Calculated properties

| Crystal | Symmetry | System | Functional | Remark | Result | expt. |
|---|---|---|---|---|---|---|
| chalcopyrite In0.5Ga0.5P | I-42d | - | HSE06@PBE | - | calculated minimum vertical band gap 1.976 eV | In0.5Ga0.5P (alloy, F-43m): band gap 1.9 eV (298 K, direct, random alloy (disordered Ga/In)) |
| TiNb7N8 | Pmm2 | - | r²SCAN | - | density of states within about 0.4 eV of the Fermi energy 0.264 states/eV per atom | - |
| BaSrTi2O6 | R3m | neutral Ti vacancy (site 1 of 2), 40-atom cell | GGA-PBEsol | - | mean outward relaxation of the nearest neighbours around the defect 0.111 Å; largest displacement of a host atom 0.183 Å | - |
| Al1 Ga1 In1 N3 | P3m1 | Pb dopant on an Al site (site 1 of 2), 1 out of 6 | r²SCAN | doubtful: the moment doesn't fit the electron count, so bands are partly filled on this k-mesh | total magnetic moment per cell 0.875 μB; largest on-site spin moment 0.145 μB | - |